Simulation summary

| Crystal | Space group | System | Method | Mean lattice thermal conductivity at 300 K by the Boltzmann equation in a learned potential [W/(m K)] | Lattice thermal conductivity in its best direction at 300 K by the Boltzmann equation in a learned potential [W/(m K)] | Lattice thermal conductivity in its worst direction at 300 K by the Boltzmann equation in a learned potential [W/(m K)] | Ratio of the best direction's lattice thermal conductivity to the worst's at 300 K by the Boltzmann equation in a learned potential | Mean lattice thermal conductivity with one isotope of each element at 300 K by the Boltzmann equation in a learned potential [W/(m K)] | Mean width of the phonons, as a share of their frequency, at 300 K by the Boltzmann equation in a learned potential [%] |
|---|---|---|---|---|---|---|---|---|---|
| Mg2BeTeSe2 | P3m1 | temperature: 300 | Boltzmann equation in PET-MAD, on a structure that the potential relaxed and DFT didn't | 19.77 | 22.24 | 14.85 | 1.50 | 21.81 | 0.68 |